First-principles data

a-InGaZnO (In:Ga:Zn = 5:1:6), Zn atom (bonded to 4 O at 1.88 to 2.06 Å), sample 5, generated by quenching, no defect introduced | LAK on r2SCAN geometries (remark: such values missed their lab check; a learned potential made the glass) | C_Q(⁶⁷Zn) -25.9 MHz
hydroxylated (-111)-oriented monoclinic HfO2 surface with 2.3 × 10¹⁴ terminal and 2.3 × 10¹⁴ bridging OH per cm², loss peak (mostly the O-H stretch of OH bonded to two Hf) in the infrared difference spectrum (after less before, reacting groups only, field normal to the surface, 20 cm-1 line width) of the step O-MoF5* + H2O → O-MoF4(OH)* + HF (earlier: MoF6 binds at O-H and loses F as HF), 1.3 nm² per periodic cell | r2SCAN+rVV10 (remark: such values missed their lab check in r2SCAN+rVV10; other bonds also changed, which the equation doesn't show; the product may have lower forms) | band position (harmonic approximation) 3827 cm^-1
scission of the Si-N bond of Si(NH2)2(OH)-NHSiH3 (a Si3N4 model cluster) by HF2⁻ in aqueous solution, A-type (associative) path, +1 explicit H2O, 1 M etchant | r2SCAN-D4/SMD//B3LYP-D4 (remark: this method missed its lab check; with so few waters the separated reactants lie too high, so the etchant seems too reactive) | free energy of the pre-reaction complex with respect to the isolated reactants at 25 °C 7.8 kJ/mol | Gibbs free energy change at 25 °C from the separated reactants to transition state 1 (Si-F bond-forming step) 46.3 kJ/mol | relative free energy ΔG of the adduct IM1 at 25 °C (separated reactants taken as zero) -23.6 kJ/mol | Gibbs free energy change from the isolated reactants to the second transition state (hydrogen transfer) at 25 °C 37.9 kJ/mol | ΔG(separated reactants → adduct Int2) at 25 °C 40.2 kJ/mol | ΔG‡ for H transfer via TS3 measured from the separated reactants at 25 °C 39.3 kJ/mol
a-InGaZnO (In:Ga:Zn = 3:1:2), O atom (bonded to 2 In and 2 Ga; 3.92 Å from the defect) at an O vacancy holding two H (charge +2; as one H on metal and a hydroxyl; the missing O was bonded to 4 In; nearest metals In at 2.1 Å, In at 2.3 Å, In at 2.3 Å, In at 2.6 Å and Ga at 3.5 Å) | LAK on r2SCAN geometries (remark: such values missed their lab check; a learned potential made the glass) | ¹⁷O quadrupolar coupling constant C_Q -2.24 MHz
α-cristobalite SiO2(101) surface with a single-silanol density of 4.9 nm⁻², reaction O-Fe(C5H5)* + H2O + H2O → O-Fe(OH)* + CpH + H2O (co-reactant's ligand exchange; following O-H* + FeCp2 → O-Fe(C5H5)* + CpH; the grafted Fe is bonded to one O and one OH of the surface), in-plane supercell area 1.63 nm² | r2SCAN+rVV10 | net Bader charge of the reacting Fe atom at the saddle point 1.29 e
rock-salt magnesium oxide, lithium–vacancy complex (Li_Mg–V_O), charge 0, spin 1/2, about C4v symmetry, nucleus: Li with 5 O at 1.98 to 2.16 Å, part of the defect, 4.46 Å from the atom with the most spin | r2SCAN on HSE06 geometries | contact hyperfine coupling to the lithium-7 nucleus 2.36 MHz | anisotropic ⁷Li hyperfine constant b (A∥ = a + 2b) 1.73 MHz | CQ(⁷Li) -0.05 MHz | spin density integrated over the atom's Voronoi cell 0.074 electrons
HfZrO4 (Pc), La on Zr's site next to a vacancy of O, polar orthorhombic phase, Hf and Zr in alternate (001) planes, charge -1, on the O site with 2 Zr at 2.04 to 2.16 Å and 1 Hf at 2.13 Å, atom: Hf with 6 O at 2.05 to 2.26 Å, 2.2 Å from the defect | r2SCAN (remark: the vacancy's electrons may be shared out unevenly) | QTAIM atomic charge of Hf in the ground state 2.15 e | defect-induced change in the Bader charge on hafnium -0.51 e
RuCl(CO)2(a) → RuCl(CO)(a) + CO(a), RuAl(110), Al/Ru termination | rev-vdW-DF2 (remark: this method missed its lab check) | reaction barrier measured from the adsorbed reactant 0.15 eV
amorphous In-Zn-O with In:Zn = 5:1, O atom (bonded to 2 In and 2 Zn; 2.98 Å from the defect) at interstitial H (charge -1; as H on metal; nearest metals In at 1.8 Å, In at 2.3 Å, In at 2.5 Å, In at 3.1 Å and In at 3.1 Å) | r2SCAN (remark: such values missed their lab check; a learned potential made the glass; usually not the lowest form at this charge; includes a lasting rearrangement of the glass; the sign means little, as η is near 1) | ¹⁷O quadrupolar coupling constant C_Q -2.56 MHz | η (EFG) 0.95
m-zirconia, aluminum–strontium complex (Al_Zr–Sr_Zr), ground-state configuration in each charge state | DD-r2SCAN (remark: not checked against measurements) | minimum principal component of the elastic dipole tensor, charge state -3, Fermi level at the valence band maximum (positive for expansion) 1.3 eV | P2 (principal elastic dipole components ordered P1 ≤ P2 ≤ P3, positive = expansive), q = -3, EF = E_VBM 8.7 eV | maximum eigenvalue of the elastic dipole tensor Pij for q = -3 and EF = E_VBM (positive = expansive) 26.9 eV
otherwise clean AlN(10-10), reaction Ga(CH3)2* + H* → GaCH3* + CH4(g) (elimination from an adsorbed fragment; the group's CH3 leaves with the other site's H) at two bonded surface atoms (Al-H and N-Ga(CH3)2), 1.23 nm² cell | RPBE//r2SCAN+rVV10 (remark: not checked against measurements; the forward barrier counts from a state in which a bond has already changed; the surface rearranged as it relaxed) | Ea (relative to an intermediate) 1.56 eV | barrier for the back reaction of the adsorbed products 0.96 eV
amorphous In-Zn-O with In:Zn = 1:5, Zn atom (neighbours O at 1.91, 1.93 and 2.02 Å; H at 1.71 Å; nearest metal Zn at 2.72 Å; 1.71 Å from the defect) at interstitial H (charge -1; as H on metal; nearest metals Zn at 1.7 Å, In at 1.9 Å, Zn at 2.7 Å, Zn at 2.8 Å and Zn at 3.0 Å) | r2SCAN (remark: such values missed their lab check; a learned potential made the glass; usually not the lowest form at this charge; includes a lasting rearrangement of the glass) | C_Q(⁶⁷Zn) -22.5 MHz | η (EFG) 0.65